We ran r2SCAN+rVV10 on CsPb2FeO6 (C2/m, monoclinic) and found that its net moment is 0.00 μB per atom.
When MnTiSe4 (P2/m, monoclinic) is calculated with r2SCAN+rVV10, the density is 5.36 g/cm³, the energy above competing phases is 27 meV/atom, the cohesive energy is 4.16 eV/atom and the states at Fermi level is 0.31 per eV per atom.
When Li6CCl2 (Immm, orthorhombic) is calculated with DFT (r2SCAN), the bulk modulus is 29 GPa.
When Sr3TaO4(PO4) (R3m, rhombohedral) is calculated with hybrid DFT (HSE06), the calculated least direct gap is 6.41 eV.